Computed values

compound, space group, system, functional, remark, result
first intermediate in the aqueous cleavage of the Al-O bond of Al(OH)2(H2O)-OSi(OH)3 (a cluster model of a silicate of Al) by HF, -, "3 further explicit waters, etchant at 1 mol/L, a path on which the metal first binds the new group; at this point: with the bond whole and a new group other than water on the metal", ωB97M-V/SMD//B3LYP-D4, -, Al–O(leaving group) Wiberg bond index 0.58; IAO net charge q(Al) of the central atom 1.61 e; IAO charge on the leaving O -1.07 e; Wiberg bond order of the new Al–F bond 0.56
"methylated a-SiO2 representing SiOCH, with surface densities of 2.8 nm⁻² for Si-CH3 and 1.4 nm⁻² for OH", -, "bis(diethylamino)silane adsorbed on a full inhibitor layer of (dimethylamino)trimethylsilane (bound by SiMe3(NMe2) + H* → SiC3H9* + C2H7N; 0.7 per nm²), 1.45 nm² of surface per supercell", transition-state theory on rev-vdW-DF2//r²SCAN+rVV10, not checked against measurements; one patch of a glass that a learned potential made; the slab may have a lower form; with estimated vibrations, "log10[k_des,mol (s⁻¹)] at 150 °C 11.7"
SiH3CH3(ads) on CoSi2(111) with Si termination, -, -, r²SCAN+rVV10//rev-vdW-DF2, the same calculation in rev-vdW-DF2 missed its lab check on binding energies, "harmonic-oscillator adsorption free energy at 10 Pa, 200 °C 0.77 eV; harmonic-oscillator adsorption free energy at 10 Pa, 300 °C 0.97 eV; harmonic-oscillator adsorption free energy at 10 Pa, 400 °C 1.17 eV"
elemental silicon-I, -, "interstitial Sc, charge +1, spin 1, about C3v symmetry, nucleus: Si with 4 Si at 2.34 to 2.45 Å and 1 Sc at 2.82 Å, 2.82 Å from the atom with the most spin, mean of 3 alike", HSE06, the ground state is unsure; the isotropic part lacks core polarization, ²⁹Si Fermi contact term -2.24 MHz; ²⁹Si dipolar hyperfine coupling T (A∥ = a_iso + 2T) -4.72 MHz
"hydroxylated α-Al2O3(0001), with 15.3 bridging OH per nm²", -, "Zn atom (bonded to 2 C, and to O of the surface) of intact adsorbed ZnMe2, coverage 0.73 per nm²", PBEsol ΔSCF on r²SCAN+rVV10 geometries, "its lab check passed, but had no case like this; its calibration, in a metal, may not carry over", "Zn 2p3/2 BE (vs. E_vac of the adsorbate-free surface, one-point calibration to experiment) 1026.17 eV"
C15 YRh2, -, crystal structure from r2SCAN, r²SCAN + Boltzmann transport with a constant mean free path, this method missed its lab check, Hall carrier concentration n_H at 295 K (from the magnitude of the mean R_H) 2.69 ×10²² cm⁻³; Hall-effect mobility at 295 K per nm of carrier mean free path 1.42 cm²/Vs
InGaZnO4, P2/m, "Fe on Ga's site, Ga and Zn ordered in rows, charge +1, spin 2, about Cs symmetry, nucleus: Zn with 4 O at 1.97 to 2.00 Å, 3.33 Å from the atom with the most spin, mean of 2 alike", DD-PBE0 on HSE06 geometries, the isotropic part lacks core polarization, ⁶⁷Zn Fermi contact parameter a 1.49 MHz; axial component (A∥ − A_iso)/2 of the ⁶⁷Zn hyperfine tensor 0.29 MHz
free-standing (0001) film of 4 cation layers cut from layered hexagonal (P63/mmc) ZnO, -, "hkl relative to a 3.4 Å × 3.4 Å × 4.4 Å cell, unpassivated", r²SCAN+rVV10, not checked against measurements, "effective coordination number (ECoN) of cation layer 1, counted from the surface (average of the two surfaces) 3.7; effective coordination number (ECoN) of cation layer 2, counted from the surface (average of the two surfaces) 4.4"
orthorhombic Hf0.5Zr0.5O2(100) on amorphous Al2O3, -, Al atom (bonded to 4 O at 1.76 to 1.83 Å; 3.3 Å from the defect's centre; 3.8 Å into the amorphous Al2O3 from the interface) at interstitial H (charge +1; 1.5 Å into the amorphous Al2O3 from the interface) in a stack, HSE06 ΔSCF, atoms' shifts narrowly missed their lab check; one small model of the interface; the alloy is an ordered stand-in; the frozen core made Al's shifts 12% off in test molecules, "Al 2p BE shift (reference: mean peak position inside the amorphous Al2O3, defect absent) 0.20 eV"
reaction HF + In(OH)2(OInF2(H2O))(H2O) → InF3(H2O) + In(OH)3(H2O) in water, -, "1 M undissociated species in pure water, implicit solvent only", r²SCAN-D4/SMD//B3LYP-D4, checked against only a few measurements; the continuum hydrates HF too weakly, reaction free energy at 25 °C 9.7 kJ/mol
CH2CH on O/Mo(110) at an O precoverage of 8.0 atoms/nm², -, slab area 1.12 × 10⁻¹⁴ cm² per cell, optB88-vdW//rev-vdW-DF2, "the same calculation in rev-vdW-DF2 missed its lab check on clean surfaces; the layer rearranges into a higher form than its reference, and a lower one may exist", formation energy referenced to gas-phase CH4 and H2 1.76 eV
transition state in the aqueous cleavage of the Si-O bond of Si(OSiH3)3-OH (a cluster model of SiO2) by HCl, -, "3 further explicit waters, etchant at 1 mol/L, its parts already together, direct path with no adduct; at this point: Si-Cl forms, Si-O breaks and 2 H transfers", B3LYP-D4/C-PCM, -, "length of the Si–O bond to the leaving group 2.355 Å; abs(ν_imag) 148 1/cm; forming Si–Cl bond distance 2.179 Å; ∠(forming bond, bond to LG) 179 deg"
gas-phase reaction CrI3 → CrI2 + I, -, -, a collision-limit estimate on ωB97M(2)//PBE0-D3(BJ), not checked against measurements, log10 of an upper bound on the high-pressure rate constant in s⁻¹ at 200 °C -1.6; log10 of an upper bound on the high-pressure rate constant in s⁻¹ at 300 °C 1.6; log10 of an upper bound on the high-pressure rate constant in s⁻¹ at 400 °C 3.9
gaseous NCl3, -, name: nitrogen trichloride, binary-encounter-Bethe (BEB) theory on Hartree-Fock orbitals with an ωB97M-V threshold, not checked against measurements, peak electron-impact TICS 10.6 Å²; electron kinetic energy at the ionisation cross-section peak (E_peak) 75 eV
"amorphous Si3N4 film surface with NH2 and NH site densities of 4.3 and 4.3 nm⁻², respectively", -, "reaction [C2H3O2]* + Hf(OtBu)4 → OtBu* + [C2H3O2]Hf(OtBu)3 (Hf(OtBu)4 = tetrakis(tert-butoxo)hafnium) at a full inhibitor layer of acetic acid (bound by AcOH + NH2* → C2H3O2* + NH3; 4.3 per nm²), less one molecule per cell,, 1.16 nm² of surface per supercell", rev-vdW-DF2//r²SCAN+rVV10, not checked against measurements; an unconfirmed saddle; crowded by its periodic images; its edge-sharing tetrahedra may be unusually reactive; one patch of a glass that a learned potential made; the slab has a lower form, transition-state energy relative to the adsorbed state 3.23 eV
bare Cu(111), -, "tricarbonyl(2,3-dimethylbutadiene)ruthenium adsorbed on a full inhibitor layer of butylphosphonic acid (bound by BuPO3H2 → PC4H10O3* + ½ H2; 5.4 per nm²), less one molecule per cell,, 1.48 nm² cell", r²SCAN+rVV10, not checked against measurements; the reference layer relaxed to a lower form, "molecular E_ads, negative for exothermic adsorption -0.49 eV"